1. N-doped m-HfO2 (P21/c), 9.38% of anion sites substituted, with 4.69% compensating O vacancies, relaxed lattice, Hf32O55N6 simulation cell: r2SCAN meta-GGA (remark: not checked against measurements) shortest edge of the pseudocubic cell 5.124 Å, middle edge of the pseudocubic cell 5.162 Å, longest edge of the pseudocubic cell 5.286 Å
2. amorphous In-Ga-O with In:Ga = 2:1, O atom (bonded to 2 In and 1 Ga; 3.46 Å from the defect) at an O vacancy holding two H (charge +2; as one H on metal and a hydroxyl; the missing O was bonded to 3 In and 1 Ga; nearest metals In at 2.1 Å, Ga at 2.1 Å, In at 2.4 Å, In at 2.6 Å and In at 3.3 Å): r2SCAN meta-GGA (remark: not checked against measurements; a learned potential made the glass; without the cell's charged background, about 0.2 eV higher per unit of positive charge; with the core hole its sign may differ) initial-state O 1s binding-energy shift (relative to its element's mean in the defect-free film) -0.43 eV, initial-state O 1s binding-energy shift (relative to the same atom without the defect) 0.07 eV
3. helium–yttrium neutral-atom pair in isolation, lowest electronic state identified: scalar-relativistic r2SCAN highest occupied orbital energy (2.2 Å apart) -3.18 eV, highest occupied orbital energy (2.4 Å apart) -3.17 eV, highest occupied orbital energy (2.6 Å apart) -3.17 eV, highest occupied orbital energy (2.8 Å apart) -3.16 eV, highest occupied orbital energy (3 Å apart) -3.17 eV, highest occupied orbital energy (3.25 Å apart) -3.17 eV
4. free-standing (111) slab of monoclinic (P21/c) Hf0.5Zr0.5O2 with 8 cation layers, alternating Hf/Zr layers, coverage of 4 H2O per 49 Å² surface cell on each side: r2SCAN+rVV10 (remark: not checked against measurements; sensitive to the arrangement of H; the k-mesh can miss a band edge) ionisation energy (face with the higher vacuum level) 6.43 eV, ionisation energy (face with the lower vacuum level) 6.30 eV, electron affinity (face with the higher vacuum level) 2.11 eV, electron affinity (face with the lower vacuum level) 1.98 eV, theoretical band gap (counting any surface states) 4.32 eV